[r2SCAN+rVV10] bare (0001) β-Si₃N₄, F atom (bonded to Si of the surface; one of 2 alike) of reacted XeF2 (split into Xe (on Si) and 2 × F (on Si)), θ = 0.67 nm⁻² (remark: the surface is metastable, as it has a lower form; other products may be lower): length of the F-Si bond to the substrate = 1.57 Å, height relative to the topmost heavy atom of the surface before adsorption = 1.1 Å
[r2SCAN+rVV10] F-terminated amorphous HfO₂ (6.7 F nm⁻²), F atom (bonded to Si, and to Hf of the surface; one of 3 alike) of intact adsorbed SiF4, θ = 0.84 nm⁻² (remark: one small patch, and a learned potential made the glass; the surface is metastable, as it has a lower form; a bond of the surface opens): F–Si bond length = 1.76 Å, length of the F-Hf bond to the substrate = 2.15 Å, height relative to the topmost heavy atom of the surface before adsorption = -1.3 Å